harmonic transition-state theory on optB88-vdW//rev-vdW-DF2 gives the loss of one F atom from adsorbed MoF6 to the Mo(321) surface, leaving MoF5* and F*, at a hydrogen precoverage of 10.8 atoms per nm² (1.11 nm² cell) (remark: the same calculation in rev-vdW-DF2 missed its lab check on clean surfaces' barriers; may be too fast, as any rise to the separated fragments isn't counted; further bonds break past the saddle) a log10 of the reactive sticking coefficient at 300 °C, neglecting site blocking by the layer of 0.0. DFT (r2SCAN) predicts that an In atom (bonded to 6 O; 3.89 Å from the defect) at interstitial H (charge -1; as a hydroxyl; nearest metals In at 2.5 Å, In at 2.5 Å, In at 2.6 Å, Zn at 2.9 Å and Ga at 3.1 Å) in amorphous form of InGaZnO4 (remark: not checked against measurements; a learned potential made the glass; metals trap two of the electrons, and in HSE06 such forms are almost never as stable as charge +1; includes a lasting rearrangement of the glass; without the cell's charged background, about 0.2 eV higher per unit of positive charge; with the core hole its sign may differ) has an initial-state In 1s core-level binding energy shift relative to the In average in the defect-free film of -0.01 eV and an initial-state In 1s core-level shift (CLS) from the same atom's binding energy in the pristine structure of 0.10 eV. HSE06-D3(BJ)//r²SCAN+rVV10 gives the etch step (*NH)(*O)2SiF + HF(g) + H2O(g) → (*NH)(*O)SiF2 + *OH + H2O(g) (HF breaking the Si-O back bond, with H2O as the proton's relay; NH in place of one of the site's O neighbours) on low-cristobalite SiO2(101) carrying 4.9 single silanol (≡Si–OH) sites per nm² (1.63 nm² cell) (remark: not checked against measurements) an E_coads (both molecules before reaction, negative when bound) of -1.18 eV, a reaction energy ΔEr (free reactants → free products) of 0.26 eV, an energy of reaction for the most favourable site examined, with reactants and products at infinite separation of -0.28 eV and a relative energy of the adsorbed product state (separated reactants = 0) of -0.43 eV. DFT (r2SCAN) predicts that Al2O3 [R-3c, No. 167] (corundum-type structure, in shear on (01-12) along [0-111], other stresses relaxed) has a strain normal to the shear plane at 18.4% shear strain of 4.9 %, a strain normal to the shear plane at 18.8% shear strain of 5.7 %, a strain normal to the shear plane at 19.2% shear strain of 12.3 % and a strain normal to the shear plane at 21% shear strain of 15.8 %. r²SCAN+rVV10 predicts that polar orthorhombic ZrO2 (space group Pca2₁) (stress-free, uniform polarization reversal through the tetragonal structure) has an average volume per cation in the transition-state structure of 33.97 Å3 and a calculated Eg (at the transition state) of 4.7 eV. r²SCAN+rVV10 gives Pca2₁ Hf0.5Zr0.5O2 with 9.38% Be on cation sites, compensated by vacancies on 4.69% of O sites (stress-free, one quasi-random Zr15Hf14Be3O61 cell) an average Bader charge of Be of 1.76 e, an average Bader charge of Hf of 2.72 e, an average Bader charge of Zr of 2.68 e and an average Bader charge of O of -1.37 e. r²SCAN ΔSCF on r²SCAN+rVV10 geometries gives a C atom (in C3H9Si; bonded to 3 H and Si; one of 3 alike) of the adsorbed product of the step O-H* + SiMe3(NMe2) → O-SiMe3* + HNMe2 on hydroxyl-covered MgO(111) bearing 13.1 bridge-bonded OH per nm² (coverage 1.09 per nm²) (remark: its lab check passed, but had no case like this; the product may have lower forms) a C 1s binding energy (referenced to the vacuum level of the adsorbate-free surface, calibrated to one measured line) of 287.95 eV. transition-state theory on optB88-vdW//r²SCAN+rVV10 predicts that the reaction HfCl4 → HfCl3* + Cl* at a full inhibitor layer of methanethiol (bound by MeSH → CH3S* + ½ H2; 6.3 per nm²) on clean Ru(0001) (1.57 nm² cell, gas at 10 Pa) (remark: not checked against measurements; an unconfirmed saddle; the product can fall back, so it assumes a further step that takes 1 s; with estimated vibrations) has a log10(net TOF / s⁻¹) at 150 °C, without competing reactions of -7.5, a log10(net TOF / s⁻¹) at 250 °C, without competing reactions of -8.6 and a log10(net TOF / s⁻¹) at 350 °C, without competing reactions of -9.3. optB88-vdW//rev-vdW-DF2 gives the (310) surface of CoSi2 [Fm-3m] (remark: not checked against measurements) an E_surf of 2.1 J m-2. r²SCAN+rVV10//rev-vdW-DF2 gives the reaction Rh(CH2CHCHCH2)(Cp)* → Rh(Cp)* + CH2CHCHCH2* on Rh(211) (remark: the same calculation in rev-vdW-DF2 missed its lab check; DFT didn't follow the whole path; the slab's lower magnetic state isn't used) a transition-state energy relative to the adsorbed reactant of 0.08 eV and an ETS − E(gas-phase reactant) of -4.30 eV. transition-state theory on HSE06-D3(BJ)//r²SCAN+rVV10 gives the reaction Ru(dmbd)(CO)3 → RuC9H10O3(NH2)* (in which the surface's Si-N bond parts, with what it took from the surface in brackets; Ru(dmbd)(CO)3 = tricarbonyl(2,3-dimethylbutadiene)ruthenium) at a full inhibitor layer of acetylacetone (enol) (bound by Hacac + NH2* → C5H7O2* + NH3; 3.4 per nm²) on amorphous Si3N4, surface groups: 4.3 NH2/nm² + 4.3 NH/nm² (1.16 nm² cell, gas at 10 Pa) (remark: not checked against measurements; from a constrained structure, not a true saddle; its edge-sharing tetrahedra may be unusually reactive; one patch of a glass that a learned potential made; other bonds change too; the slab has a lower form; with estimated vibrations) a decadic logarithm of the rate coefficient in s⁻¹ for reaction out of the adsorbed state at 250 °C of -29.4. HSE06 ΔSCF on r²SCAN geometries gives Al_Hf in monoclinic HfO2 (charge -1, atom: O with 3 Hf at 2.05 to 2.10 Å, 2.8 Å from the defect) (remark: such values missed their lab check) an O 1s binding energy shift with respect to the corresponding site in the pristine bulk of -0.90 eV and an O 1s binding energy minus its site-averaged value in the defect-free lattice of -0.64 eV. hybrid DFT (HSE06) gives Ga_i in AlN (in the lowest form on its migration path) (remark: a rival form or path lies close; not checked against measurements) an Ω_rel for q = +3 with EF at the valence-band maximum of 11.1 Å3 and an Ω_rel for q = +3 with EF at the conduction-band minimum of 32.1 Å3. ωB97M-V//ωB97X-D3(BJ) predicts that the gas-phase dissociation NOI⁻ (in loosely held pieces) → NI⁻ (as loosely held pieces) + O (remark: not checked against measurements) has a dissociation energy at 0 K of 6.57 eV. rev-vdW-DF2 predicts that amidinate-to-amidine conversion on Cu(111) (iPr-amd* + H2O* → HiPr-amd* + OH*) (HiPr-amd: N,N'-diisopropylacetamidine, iPr-amd: N,N'-diisopropylacetamidinate) has a dTS(O-H), breaking bond of 1.14 Å, a length of the forming N-H bond in the transition state of 1.37 Å, a transition-state imaginary-mode wavenumber with immobile slab atoms, sign dropped of 434 cm^-1, a Bader charge on the adsorbate in the transition state (net) of -0.52 e and a ΔE_ZPE‡ for the forward reaction of -0.07 eV. ωB97X-D3(BJ) gives the reactant complex (RC) of the oxidative addition RhCl(PF3)(g) + N2H4(g) → Rh(NH2)2Cl(PF3)(g) (triplet) a breaking N–N bond length of 1.43 Å, a Mayer BO for the N-N bond that undergoes cleavage of 1.05, a Rh···N separation for the shorter bond made in the reaction of 2.27 Å, a Mayer bond order of the shorter Rh-N bond formed in the reaction of 0.35, a Rh···N separation for the longer bond made in the reaction of 3.02 Å and a Mayer BO of the longer Rh-N bond created by the reaction of 0.03. r²SCAN+rVV10 gives HfO2 (polar orthorhombic, No. 29) doped with Nb on 12.5% of cation sites and N on 6.25% of anion sites (stress-free, one quasi-random Hf28Nb4O60N4 cell) (remark: not checked against measurements) an average high-frequency dielectric constant ε∞ of 5.19. RPBE//r²SCAN+rVV10 predicts that the removal of one surface atom as GeF3(g) on clean p(2×2)-reconstructed Ge(100) surface with asymmetric (buckled) dimers after uptake of 15.6 F atoms/nm² (1.28 nm² cell) (remark: not checked against measurements; a rebuilt layer, which a real surface needn't reach; an upper bound) has an E_removal (easiest site found, any ligands from the surface) of 1.36 eV. optB88-vdW//rev-vdW-DF2 gives the reaction SiH2I2* → SiH2I* + I* on Si-terminated C49-TiSi2(021) (axes a < c < b) (remark: not checked against measurements) a surface reaction energy ΔE, each adsorbate in its own cell of -1.47 eV. ωB97M-V//r²SCAN+rVV10 gives the reaction Ni* + 2 Cl* + N2H4(g) → Ni vacancy + NiCl2(N2H4)(g) at a top Ni atom (originally bonded to 5 Cl) on NiCl2(10-14) (1.44 nm² cell) (remark: not checked against measurements) an overall reaction energy, normalized per atom removed of 2.16 eV. B3LYP-D4/C-PCM with 12 explicit outer waters predicts that [Au(CH2N5)(H2O)] in aqueous solution (linear, singlet, ligand bound by 1 ring N; ligand, in any protonation state: 5-aminotetrazolate) has a ⟨r(Au–N_ring)⟩ of 2.010 Å, a mean bond length ⟨Au–Ow⟩ of 2.058 Å, a number of hydrogen bonds donated to outer-sphere water molecules of 2 and a number of hydrogen bonds donated to the solute by outer-shell water molecules of 4. DFT-PBEsol gives Al replacing N in the TiN(001) / a-Al2O3 / TiN(001) stack (1.8 Å from the electrode's outer plane at interface 1, at a site bonded to 1 Al + 5 Ti, 8.6×10¹³ per cm²) (remark: one site in one model; the defect moves or rebonds away from this site) a Bader charge on Al of 1.38 e. DFT (r2SCAN) predicts that Hf_Nb in B-Nb2O5 has a hafnium Bader net charge at a total defect charge of -1 of 2.74 e. rev-vdW-DF2//r²SCAN+rVV10 gives the etch step NF3(g) → F (on 3 Ag) + NF2 (near the surface, with no covalent bond to it) (NF3 breaking its N-F bond) on clean Ag(111) (1.15 nm² cell) (remark: not checked against measurements; a structure isn't fully relaxed; the path was followed in a higher electronic state) an activation energy from the adsorbed state of 0.15 eV, a transition state energy with respect to the separated reactants of 0.04 eV, an Eb,rev of 0.94 eV and an Ea,overall (largest rise from any state to a later one) of 0.15 eV.